a mean-field microkinetic model on rev-vdW-DF2 (worse than guessing on published processes) gives AB-type thermal ALD of Ir on the Ir(100) surface (A = Ir(hfac)(CO)2, B = N2H4) (doses: 10 Pa for 2 s then 100 Pa for 10 s, with 5 s purges, hfac: hexafluoroacetylacetonate) (remark: this model missed its lab check; the model has no sink for the precursor's carbon, so any that stays limits growth; no growth of Ir, with solid C favoured; that may be false, as this functional puts deposition too far uphill) a net Ir growth per cycle (100 °C) of 0.00 atoms/nm², a net Ir growth per cycle (200 °C) of 0.0087 atoms/nm² and a net Ir growth per cycle (300 °C) of 0.060 atoms/nm².